Computed values

According to r2SCAN meta-GGA, ordered Sn₀.₅Ge₀.₅O₂ (Pnc2) (biaxial ε∥ = +1.5%, (001) plane) has an a of 5.082 Å, a unit cell dimension b of 4.626 Å, a unit-cell parameter c of 5.468 Å, a volumetric mass density of 6.596 g cm⁻³, a nearest-neighbor distance averaged over all atoms of 1.910 Å and a minimum distance from O to its nearest neighbors of 1.877 Å.

At the DFT (PBEsol) level, Hf3Zr2C5 (R-3m) (+1% uniaxial strain along [0001]) shows a density of states within about 0.2 eV of the Fermi energy of 0.149 states/eV per atom, an E(ε) − E(0) of 1.547 meV per atom and a uniaxial stress (+ tensile, − compressive) of 4.083 GPa.